Simulation summary

tetragonal chromium vanadium oxide (Cr2VO6) (#136); r²SCAN+U; closest V–O contact distance 1.86 Å; closest Cr–O contact distance 1.91 Å
monoclinic Mg-Ag-Al compound Mg2Ag2Al (#15); DFT (r2SCAN); closest Ag–Al contact distance 2.74 Å; closest Mg–Ag contact distance 2.84 Å
CsRaNbS4 (P21/m); r²SCAN+rVV10; closest Nb–S contact distance 2.26 Å; closest Ra–S contact distance 3.25 Å; closest Cs–S contact distance 3.56 Å
monoclinic La6GeAs3P2 (#12); r²SCAN+rVV10; closest La–P contact distance 3.02 Å; closest La–As contact distance 3.04 Å; closest La–Ge contact distance 3.10 Å
monoclinic lithium chromium plutonium sulfide (Li3Cr2PuS6) (#12); DFT (r2SCAN); closest Cr–S contact distance 2.46 Å; closest Li–S contact distance 2.48 Å; closest Pu–S contact distance 2.72 Å
orthorhombic Ca-La-Zn compound Ca5LaZn6 (#65); DFT (r2SCAN); closest Ca–Zn contact distance 3.14 Å; closest La–Zn contact distance 3.16 Å
orthorhombic C5H6O3 (#19); r²SCAN+rVV10; closest C–H contact distance 1.09 Å; closest C–O contact distance 1.20 Å
tetragonal Fe-Ni-Pt-Cu compound Fe2NiPt4Cu (#99); DFT (r2SCAN); closest Ni–Pt contact distance 2.60 Å; closest Fe–Pt contact distance 2.65 Å; closest Pt–Cu contact distance 2.65 Å
scheelite HoCrO4; r²SCAN+U; closest Cr–O contact distance 1.71 Å; closest Ho–O contact distance 2.31 Å
orthorhombic cesium silver thorium sulfide (CsAgThS3) (#63); r²SCAN+rVV10; closest Ag–S contact distance 2.51 Å; closest Th–S contact distance 2.81 Å; closest Cs–S contact distance 3.49 Å
tetragonal europium uranium fluoride (Eu2UF8) (#139); r²SCAN+U; closest U–F contact distance 2.38 Å; closest Eu–F contact distance 2.45 Å
tetragonal lithium iridium copper germanide (Li4IrCuGe2) (#115); DFT (r2SCAN); closest Ir–Ge contact distance 2.53 Å; closest Li–Cu contact distance 2.53 Å; closest Li–Ge contact distance 2.53 Å; dNN(Li–Li) 2.53 Å
Li2PuZr2Se6 (C2/m); DFT (r2SCAN); closest Li–Se contact distance 2.71 Å; closest Zr–Se contact distance 2.71 Å; closest Pu–Se contact distance 2.89 Å
orthorhombic ZrGeSe3S (#36); r²SCAN+rVV10; closest Se–S contact distance 2.23 Å; closest Ge–Se contact distance 2.45 Å; closest Zr–S contact distance 2.63 Å
orthorhombic strontium iron scandium oxide (Sr2FeScO5) (#36); r²SCAN+U; closest Fe–O contact distance 1.86 Å; closest Sc–O contact distance 2.14 Å; closest Sr–O contact distance 2.45 Å
cubic cesium thallium copper fluoride (Cs2TlCuF6) (#225); DFT (r2SCAN); closest Cu–F contact distance 1.92 Å; closest Tl–F contact distance 2.59 Å; closest Cs–F contact distance 3.21 Å
orthorhombic indium tin telluride (In4SnTe7) (#31); r²SCAN+rVV10; closest In–Te contact distance 2.74 Å; closest Sn–Te contact distance 2.95 Å
triclinic V3O4F2 (#2); r²SCAN+U; closest V–O contact distance 1.77 Å; closest V–F contact distance 2.04 Å
trigonal Nb-W-Mo compound Nb4W2Mo3 (#164); DFT (r2SCAN); closest W–Mo contact distance 2.70 Å; closest Nb–W contact distance 2.76 Å; closest Nb–Mo contact distance 2.77 Å
Sc2IrPt (P4/mmm); DFT (r2SCAN); closest Sc–Ir contact distance 2.80 Å; closest Sc–Pt contact distance 2.83 Å
orthorhombic Sr-Pd-Zn compound Sr2PdZn3 (#25); DFT (r2SCAN); closest Pd–Zn contact distance 2.54 Å; dNN(Zn–Zn) 2.55 Å; closest Sr–Pd contact distance 3.29 Å; closest Sr–Zn contact distance 3.30 Å
monoclinic C6H14AgClN2O4 (#11); r²SCAN+rVV10; closest N–H contact distance 1.02 Å; closest C–H contact distance 1.09 Å; closest O–Cl contact distance 1.45 Å; closest Ag–N contact distance 2.15 Å
Ga12Al6Sn (R-3m); DFT (r2SCAN); dNN(Ga–Ga) 2.68 Å; closest Ga–Al contact distance 2.70 Å; closest Ga–Sn contact distance 2.82 Å
Sr2CaAl (P4mm); DFT (r2SCAN); closest Ca–Al contact distance 3.25 Å; closest Sr–Al contact distance 3.44 Å; dNN(Sr–Sr) 3.90 Å
orthorhombic Cr-Ni-Rh compound Cr3Ni3Rh2 (#71); DFT (r2SCAN); dNN(Ni–Ni) 2.52 Å; closest Cr–Ni contact distance 2.53 Å; dNN(Cr–Cr) 2.56 Å; closest Cr–Rh contact distance 2.58 Å
cubic Mg-Ir-Pd compound Mg2IrPd (#225); DFT (r2SCAN); closest Mg–Ir contact distance 2.70 Å; closest Mg–Pd contact distance 2.70 Å
monoclinic Y-Cu-Zn compound Y3Cu2Zn4 (#12); DFT (r2SCAN); closest Cu–Zn contact distance 2.50 Å; closest Y–Zn contact distance 3.00 Å; closest Y–Cu contact distance 3.02 Å
cubic tantalum niobium antimonide (TaNb6Sb) (#200); DFT (r2SCAN); dNN(Nb–Nb) 2.57 Å; closest Ta–Nb contact distance 2.94 Å; closest Nb–Sb contact distance 2.97 Å
tetragonal Zr-Ti-Co compound ZrTi5Co4 (#123); DFT (r2SCAN); closest Ti–Co contact distance 2.59 Å; dNN(Zr–Zr) 3.01 Å
monoclinic lithium zinc bromide (LiZnBr3) (#11); r²SCAN+rVV10; closest Zn–Br contact distance 2.37 Å; closest Li–Br contact distance 2.57 Å
orthorhombic barium copper arsenide (Ba2Cu3As4) (#72); DFT (r2SCAN); closest Cu–As contact distance 2.42 Å; closest Ba–As contact distance 3.32 Å
trigonal Ni-Pt-Ag compound NiPt3Ag2 (#164); DFT (r2SCAN); closest Ni–Pt contact distance 2.59 Å; dNN(Ag–Ag) 2.77 Å; dNN(Pt–Pt) 2.77 Å